Calculated properties

crystal	space group	system	method	remark	result
PF$_3$ on the Ni/Si-terminated NiSi(010) surface (b < a < c setting)	-	-	rev-vdW-DF2	this method missed its lab check on binding energies	adsorption free energy in the harmonic approximation at 200 °C and 10 Pa 0.21 eV; adsorption free energy in the harmonic approximation at 300 °C and 10 Pa 0.46 eV; adsorption free energy in the harmonic approximation at 400 °C and 10 Pa 0.70 eV
thermal ALD cycle RhCp(CO)2/purge/O$_3$/purge for Rh growth on Rh(211)	-	doses: 10 Pa for 2 s then 100 Pa for 10 s, with 5 s purges	a mean-field microkinetic model on r²SCAN+rVV10//rev-vdW-DF2 (worse than guessing on published processes)	this model missed its lab check; every site acts as a step edge in the model; the precursor already loosens a ligand as it lands; the model has no sink for the precursor's carbon, so any that stays limits growth; crowding rests on a rough rule; saturation is unsure, as dense layers rebuild the surface; the slab's lower magnetic state isn't used; self-limited growth	net Rh gain per ALD cycle at a substrate temperature of 200 °C 1.8 atoms/nm²; net Rh gain per ALD cycle at a substrate temperature of 300 °C 5.1 atoms/nm²; net Rh gain per ALD cycle at a substrate temperature of 400 °C 4.9 atoms/nm²
a-In–Ga–Zn–O with cation ratio In:Ga:Zn = 10:1:1	-	O atom (bonded to 4 In; 3.23 Å from the defect) at an O vacancy (charge +2; the missing O was bonded to 3 In and 1 Ga; nearest metals Ga at 2.0 Å, In at 2.3 Å, In at 2.4 Å, In at 2.9 Å and In at 3.5 Å)	LAK on r²SCAN geometries	such values missed their lab check; a learned potential made the glass; includes a lasting rearrangement of the glass	nuclear quadrupole coupling constant C_Q of ¹⁷O 2.30 MHz
a-In–Ga–Zn–O with cation ratio In:Ga:Zn = 1:2:1	-	Ga atom (neighbours O at 1.84, 1.90 and 1.96 Å; nearest metal Zn at 3.18 Å; 1.79 Å from the defect) with the most spin in its sphere at an O vacancy holding one H (charge 0; as H on metal; the missing O was bonded to 1 In, 1 Ga and 1 Zn; nearest metals Ga at 1.8 Å, Zn at 2.2 Å, In at 2.5 Å, Zn at 3.2 Å and Ga at 3.2 Å)	LAK on r²SCAN geometries	not checked against measurements; a learned potential made the glass; the isotropic part lacks core polarization; this form is never the stable one in HSE06	isotropic ⁶⁹Ga hyperfine interaction A$_{iso}$ 2957 MHz; smallest-magnitude principal component of the ⁶⁹Ga HFC tensor 2891 MHz; ⁶⁹Ga hyperfine coupling A$_{yy}$ (intermediate-magnitude principal value) 2892 MHz; largest-magnitude principal value of the ⁶⁹Ga hyperfine tensor 3087 MHz
monoclinic ZrO2	P21/c	Cu on Zr's site, net spin 1 μB at charge 0 and 0 μB at charge -1	HISS	the spin is unsure; a lower electronic state was found; such values missed their lab check	vertical luminescence energy for conduction-band electron capture, initial defect charge 0 2.91 eV; optical ionization energy (vertical) for electron detrapping from charge -1 5.98 eV
InGaZnO$_4$ glass	-	reaction In-O + NH3 → In-NH2 + H-O of one molecule with one In-O bond, at one 2.27 Å bond picked for a low product, with the attacked In bonded to 5 O, and the leaving O to 1 Ga, 2 Zn and 1 In at angles of 90°, 95° and 118° to the bond	PBE0-D3(BJ) on r²SCAN+rVV10 geometries	the same calculation in r2SCAN+rVV10 missed its lab check on reaction energies; a learned potential made the glass; other bonds change too; the search is unsure in glasses with a metal; the attacked bond doesn't fully break; includes a lasting rearrangement of the glass	reaction energy ΔE referenced to the isolated molecule and the bare glass, negative if favorable -0.15 eV
Al vacancy near the interface of pseudomorphic Al$_{0.5}$Ga$_{0.5}$N on GaN(0001)	-	interface 2: N-polar GaN(000-1) in contact with Al$_{0.5}$Ga$_{0.5}$N, site 1.0 Å into Al$_{0.5}$Ga$_{0.5}$N with 4 N neighbours	HSE06	one site in one model; a metastable level; the defect moves or rebonds away from this site; not converged with the cell's size; this method missed its lab check; includes rebonding	vertical transition level relative to the valence band maximum of GaN, q = +3 → +2 2.09 eV; relaxation energy after the vertical transition from charge +3 to +2 1.11 eV; vertical transition level relative to the valence band maximum of GaN, q = +2 → +3 -0.16 eV; relaxation energy after the vertical transition from charge +2 to +3 1.14 eV; mass-weighted structural difference between the equilibrium geometries in charge states +3 and +2 4.3 amu^½ Å
the gas-phase reaction InH2(SiH3) → InH2 + SiH3	-	-	a collision-limit estimate on r²SCAN-D4//PBE0-D3(BJ)	not checked against measurements	upper limit of log10 k∞ (k∞ in s⁻¹) at 200 °C -9.8; upper limit of log10 k∞ (k∞ in s⁻¹) at 300 °C -5.2; upper limit of log10 k∞ (k∞ in s⁻¹) at 400 °C -1.9
wurtzite AlN	P6$_3$mc	substitutional zinc on the aluminum site complexed with substitutional carbon on the nitrogen site, charge 0, atom: Al with 3 N at 1.87 to 1.92 Å and 1 C at 1.94 Å, 1.9 Å from the defect	HSE06 ΔSCF on r²SCAN geometries	such values missed their lab check, which had only other elements; the ground state's spin is unsure	Al 2p core-level binding energy shift from the defect-free crystal -0.32 eV
TiSi2	Cmcm	Hf on Si's site, the lowest of the inequivalent sites	r2SCAN	not checked against measurements	dissolution energy of Hf with elemental bulk Hf and Si as reference states 0.96 eV
α-cristobalite SiO$_2$(101) slab with 4.9 single Si–OH groups per square nanometer of surface	-	reaction O-SnCl3* + NH3 → O-SnCl2(NH2)* + HCl (co-reactant's ligand exchange; following O-H* + SnCl4 → O-SnCl3* + HCl; the grafted Sn is bonded to one O of the surface), cell area 1.63 nm²	HSE06-D3(BJ)//r²SCAN+rVV10 with a CCSD(T) cluster correction	not checked against measurements	pre-reaction adsorption energy (negative = energetically favorable) -1.30 eV; overall reaction energy ΔE (isolated reactants → isolated products) 0.45 eV; ΔE$_{rxn}$ from separated reactants to products still adsorbed on the surface 0.04 eV; desorption energy of the gas-phase product 0.40 eV
polar Pca2₁ phase of Hf$_{0.5}$Zr$_{0.5}$O$_2$ with 6.25 cat.% Sr and 6.25 cat.% W	-	fully relaxed, single Hf$_{14}$Zr$_{14}$Sr$_2$W$_2$O$_{64}$ SQS	HSE06	not checked against measurements	calculated energy band gap (counting any defect levels) 4.2 eV
calcium and tantalum co-doped tetragonal-phase HfO$_2$ (P42/nmc), at 6.25% and 12.5% of cation sites, respectively	-	fully relaxed, single Hf$_{26}$Ta$_4$Ca$_2$O$_{64}$ SQS	r2SCAN	the same calculation in r2SCAN+rVV10 missed its lab check; the tetragonal cell is distorted, and is tetragonal only on average	energy difference from the polar Pca2_1 phase, E − E(Pca2_1) 39.0 meV per formula unit
short-circuited oxide capacitor of tetragonal BaTiO$_3$ (001) (P4mm) on SrRuO$_3$(001) and under SrMoO$_3$(001), both electrodes with SrO termination	-	17 cation planes thick, ending in TiO2, cubic perovskite SrRuO3 and cubic perovskite SrMoO3 strained to fit the film, abrupt single-domain model, polarized away from the top interface, at the interface that the polarization points toward	r²SCAN+rVV10	not checked against measurements	Ti(film)–O(electrode) contacts per unit interface area 6.4 per nm²; smallest interatomic separation between film-side Ti and electrode-side O 1.82 Å; mean separation of film Ti and electrode O atoms in contact across the interface 1.82 Å; O(film)–Sr(electrode) contacts per unit interface area 25.4 per nm²; smallest interatomic separation between film-side O and electrode-side Sr 2.83 Å; mean separation of film O and electrode Sr atoms in contact across the interface 2.83 Å
amorphous In-Zn oxide (In:Zn = 1:5)	-	Zn atom (neighbours O at 1.93, 2.02 and 2.02 Å; H at 1.67 Å; nearest metal Zn at 2.70 Å; 1.67 Å from the defect) at an O vacancy holding one H (charge 0; as H on metal; the missing O was bonded to 2 In and 1 Zn; nearest metals Zn at 2.0 Å, In at 2.1 Å, In at 2.6 Å, Zn at 2.8 Å and Zn at 3.0 Å)	LAK on r²SCAN geometries	a learned potential made the glass; it may ionize in a larger cell; this form is never the stable one in HSE06	integrated s spin density within the atom's PAW sphere 0.021 electrons; p-orbital spin population in the atom's PAW sphere 0.023 electrons; local d spin magnetization in the PAW sphere 0.005 electrons
Ge(100) 2×1 with both atoms of every dimer bearing one F	-	etch step (*Ge)GeF3 + Br(g) → *Ge• + GeBrF3(g) (Br• breaking the last Ge-Ge back bond; once the site has reacted with 2 F2), 1.28 nm² supercell	HSE06-D3(BJ)//r²SCAN+rVV10	not checked against measurements; other bonds change too; without the halogen atom's spin-orbit coupling	overall reaction energy, separated reactants to separated products -1.09 eV; reaction energy to the adsorbed products, referenced to the separated reactants, excluding desorption -1.73 eV